crystal; space group; theory; remark; result
Sr2Pd4AsP3; P-4m2; DFT-r2SCAN; -; bulk modulus 106 GPa
Ca5AuSi2; I4/mcm; DFT-r2SCAN; -; "colour CIELAB (L*) 71; colour CIELAB (a*) -2; colour CIELAB (b*) -7; colour CIELAB (C*) 8"
GaZr2Te4; P2/m; r²SCAN+rVV10; -; "states at the Fermi level per eV per atom of its element (Ga 4s) 0.037; states at the Fermi level per eV per atom of its element (Ga 4p) 0.16; states at the Fermi level per eV per atom of its element (Zr 4d) 1.00; states at the Fermi level per eV per atom of its element (Te 5s) 0.007; states at the Fermi level per eV per atom of its element (Te 5p) 0.11"
SrCo6O11; P6_3/mmc; DFT-HSE06; -; calculated band gap 1.23 eV
NiInO3; Pnma; r²SCAN+U; -; states at the Fermi level 0.14 per eV per atom
Ba2ScNpO6; C2/m; DFT-r2SCAN; -; "effective density of valence states at 300 K 1.2e+20 per cm³; distance to the next valence band of its spin 0.66 eV; distance to the valence top of the other spin 2.07 eV"
titanium(III) orthophosphate; C2/c; r²SCAN+U; -; "electrons per atom (filled shells, Ti 3d) 2.1; band centre from the valence band top (filled shells, Ti 3d) -3.95 eV; electrons per atom (filled shells, P 3p) 1.0; band centre from the valence band top (filled shells, P 3p) -8.01 eV; electrons per atom (filled shells, O 2p) 5.0; band centre from the valence band top (filled shells, O 2p) -5.73 eV"
C8H14N4S; P-1; r²SCAN+rVV10; -; mean electron effective mass 15.00 m_e
Ca6ZnAl2; Immm; DFT-r2SCAN; -; "resistivity times mean free path along worst axis 56.6 ×10⁻¹⁶ Ω m²; spin polarisation of current 1 %"
protactinium(IV) chloride; I4_1/a; r²SCAN+rVV10; -; nearest neighbours (Pa–Cl) 2.73 Å
Mg2HfPt3; P-3m1; DFT-r2SCAN; -; calculated band gap with spin-orbit coupling 0.00 eV
Cs2MoI4Cl2; P-1; r²SCAN+U+rVV10; -; net magnetic moment 0.22 μB/atom
C8H11ClN4S; P-1; r²SCAN+rVV10 shifted to the HSE06 gap; -; "refractive index at long wavelengths 1.83; electronic permittivity 3.35; refractive index at 589 nm 1.90; birefringence at long wavelengths 0.476; birefringence at 589 nm 0.571; Abbe number 16"
NaBi2FeO6; R3; r²SCAN+U; -; distance to the next valence band of its spin 0.13 eV
CaPdCuGa; R3m; DFT-r2SCAN; -; "field gradient Vzz (Ga) 12.3 ×10²¹ V/m²; field gradient's asymmetry (Ga) 0.00; quadrupole coupling size (Ga) 50.9 MHz; highest NQR line (Ga) 25.5 MHz"
Ag5ZnGa2; Pbam; DFT-r2SCAN; -; "nearest neighbours (Ag–Zn) 2.78 Å; nearest neighbours (Ag–Ga) 2.80 Å"
NiRh2Se2; Ibam; DFT-r2SCAN; -; "interband ε2 (3 eV) 14; interband ε2 (5 eV) 5.3"
Ba4Sr15La; P4/mmm; DFT-r2SCAN; -; volume 57.3 Å³/atom
aluminum orthovanadate; C2/m; DFT-HSE06; -; "calculated least direct gap 3.93 eV; calculated band gap with spin-orbit coupling 3.87 eV"
C19H15OP; P-1; r²SCAN + SOC; -; "valence spin splitting 0.00 meV; valence spin splitting coefficient α 0.00 eV Å; conduction spin splitting 0.00 meV; conduction spin splitting coefficient α 0.00 eV Å"
V5FeRu6; Cmmm; DFT-r2SCAN; -; "magnetisation 0.10 T; spin polarisation at Fermi level -70 %"
SrVTeO6; P312; DFT-r2SCAN; -; "elastic constant (C11) 235 GPa; elastic constant (C12) 123 GPa; elastic constant (C13) 52.1 GPa; elastic constant (C33) 111 GPa; elastic constant (C44) 38.2 GPa; elastic constant (C15) -20.1 GPa"
Cs11RbO3; Pmn2_1; r²SCAN+rVV10; metallic, and in good metals electrons carry most of the heat; "bulk over shear modulus 2.98; longitudinal sound speed 1.19 km/s; transverse sound speed 0.57 km/s; mean sound speed 0.64 km/s; Debye temperature 47 K; minimum lattice thermal conductivity 0.08 W/(m K)"
KLi2As; Pmmn; r²SCAN + SOC; -; "valence spin splitting 0.00 meV; valence spin splitting coefficient α 0.00 eV Å; conduction spin splitting 0.00 meV; conduction spin splitting coefficient α 0.00 eV Å"